First-principles data

- MgMoIr<sub>2</sub> (#123), Fe atom occupying a Mo lattice site, 1 in 8: DFT-PBEsol energy of substitution 0.7 eV
- HfSnPt<sub>2</sub>Se<sub>8</sub> (#10), Ga atom occupying a Pt lattice site (site 2 of 2), 1 in 4: rev-vdW-DF2 energy of substitution -0.2 eV
- In<sub>7</sub>N<sub>3</sub>P<sub>3</sub>As (#8), Pb atom occupying an In lattice site (site 3 of 7), 1 in 14: r2SCAN+SOC (remark: doubtful: it includes the strain energy of another functional's geometry) energy of substitution 1.8 eV
- Hf<sub>3</sub>Ti<sub>3</sub>C<sub>2</sub>N<sub>4</sub> (#156), W atom occupying a Hf lattice site (site 3 of 3), 1 in 12: DFT-r2SCAN (remark: doubtful) energy of substitution 2.7 eV
- stannite Cu2CdSiTe4 (I-42m), Bi substituting for Cu, 1 in 8: DFT-PBEsol (remark: doubtful) energy of substitution 2.4 eV
- ZnSnSb<sub>2</sub> (#122), Si atom occupying a Sn lattice site, 1 in 8: DFT-PBEsol energy of substitution 0.4 eV
- La<sub>4</sub>GeTe<sub>3</sub> (#65), S atom occupying a Te lattice site (site 2 of 2), 1 in 12: DFT-PBEsol energy of substitution -1.1 eV
- Hf<sub>2</sub>TiPd<sub>4</sub>As<sub>4</sub> (#1), Lu atom occupying a Hf lattice site (15-fold site), 1 in 6: SevenNet-0 (machine-learned potential) energy of substitution -0.6 eV
- face-centered cubic Ir, Cr on a lattice site, 1 in 27: DFT-HSE06 energy of substitution -0.1 eV
- Ba<sub>2</sub>MgAu<sub>6</sub>Si (#166), In atom occupying an Au lattice site, 1 in 18: optPBE-vdW (remark: doubtful: it includes the strain energy of another functional's geometry) energy of substitution 0.7 eV
- chalcopyrite CdSiSb<sub>2</sub>, vanadium atom occupying a Si lattice site, 1 in 8: DFT-HSE06 (remark: doubtful) energy of substitution 0.5 eV
- Ta<sub>4</sub>NbIr<sub>5</sub> (#123), Sc atom occupying a Ta lattice site (site 2 of 2), 1 in 16: DFT-PBEsol energy of substitution 0.0 eV
- InGa<sub>3</sub>S<sub>4</sub> (#160), Sn atom occupying a Ga lattice site (site 1 of 3), 1 in 12: r2SCAN+D3(BJ) energy of substitution 2.1 eV
- hexagonal WSi<sub>2</sub>, Au atom occupying a Si lattice site, 1 in 18: DFT-r2SCAN energy of substitution 1.5 eV
- BaSr<sub>2</sub>Ga<sub>2</sub>Al<sub>3</sub> (#194), Tl atom occupying a Ga lattice site, 1 in 8: BEEF-vdW (remark: doubtful: it includes the strain energy of another functional's geometry) energy of substitution 0.5 eV
- SrCrO4 (I41/a), Mo substituting for Cr, 1 in 4: DFT-PBEsol energy of substitution -0.9 eV
- rock-salt ScSe (#225), Ge atom occupying a Sc lattice site, 1 in 16: vdW-DF-cx (remark: doubtful: it includes the strain energy of another functional's geometry) energy of substitution 3.4 eV
- InSb-I, Ru atom occupying an In lattice site, 1 in 16: DFT-r2SCAN (remark: doubtful) energy of substitution 2.1 eV
- ScCuSnS<sub>3</sub> (#11), Hg atom occupying a Cu lattice site, 1 in 6: DFT-r2SCAN (remark: doubtful) energy of substitution 2.2 eV
- Sr<sub>5</sub>MgZn<sub>2</sub> (#69), Ba atom occupying a Sr lattice site (9-fold site), 1 in 20: DFT-r2SCAN energy of substitution 0.1 eV
- Hf<sub>3</sub>RhCu<sub>2</sub>Al<sub>3</sub> (#157), Fe atom occupying a Rh lattice site, 1 in 6: DFT-HSE06 energy of substitution 3.4 eV
- Zr<sub>3</sub>AlC<sub>2</sub> MAX phase, In atom occupying an Al lattice site, 1 in 6: DFT-HSE06 energy of substitution -0.2 eV
- Ti<sub>3</sub>InN (#166), Se atom occupying a N lattice site, 1 in 7: DFT-r2SCAN (remark: doubtful: the cells may be in different spin or electronic states, so their differences needn't come from the stated change) energy of substitution 3.1 eV
- B2 TiRu (#221), Y atom occupying a Ti lattice site, 1 in 16: MACE-MPA-0 (machine-learned potential) energy of substitution 2.0 eV